Computed values

Compound  Space group  Theory  Result
KMoO$_6$P  Fddd, #70  DFT (r2SCAN)  shortest P–O bond length 1.52 angstrom; shortest Mo–O bond length 1.70 angstrom; shortest K–O bond length 2.78 angstrom
RbCaFe4As4  P4/mmm  DFT (r2SCAN)  shortest Fe–As bond length 2.41 angstrom; shortest Ca–As bond length 3.20 angstrom; shortest Rb–As bond length 3.56 angstrom
Sc2InS  R-3m  DFT (r2SCAN)  shortest Sc–S bond length 2.55 angstrom; shortest Sc–In bond length 3.08 angstrom
HfCa$_2$O$_4$  Pbca, #61  DFT (r2SCAN)  shortest Hf–O bond length 2.07 angstrom; shortest Ca–O bond length 2.25 angstrom
SnZnCu$_2$SeS$_3$  P1, #1  DFT (r2SCAN)  shortest Cu–S bond length 2.29 angstrom; shortest Zn–S bond length 2.34 angstrom; shortest Cu–Se bond length 2.44 angstrom; shortest Sn–S bond length 2.45 angstrom
Ru$_3$LaBa$_4$O$_{12}$  C2/m, #12  DFT (r2SCAN)  shortest Ru–O bond length 1.91 angstrom; shortest La–O bond length 2.34 angstrom; shortest Ba–O bond length 2.70 angstrom
Al$_2$La$_6$GeS$_{14}$  P3, #143  DFT (r2SCAN)  shortest Ge–S bond length 2.18 angstrom; shortest Al–S bond length 2.20 angstrom; shortest La–S bond length 2.86 angstrom
Ca1 Mn1 O8 P2  #12  r2SCAN+U  shortest P–O bond length 1.50 angstrom; shortest Mn–O bond length 1.84 angstrom; shortest Ca–O bond length 2.38 angstrom
NiYC$_2$  Amm2, #38  DFT (r2SCAN)  C–C nearest-neighbor distance 1.37 angstrom; shortest Ni–C bond length 1.93 angstrom; shortest Y–C bond length 2.64 angstrom
VNbCrO$_6$  P4$_2$nm, #102  r2SCAN+U  shortest V–O bond length 1.91 angstrom; shortest Nb–O bond length 1.94 angstrom; shortest Cr–O bond length 1.96 angstrom
Ni$_6$O$_7$  P$\bar{1}$, #2  r2SCAN+U  shortest Ni–O bond length 1.87 angstrom
CrAg$_3$F$_8$  C222, #21  r2SCAN+U  shortest Cr–F bond length 1.87 angstrom; shortest Ag–F bond length 2.10 angstrom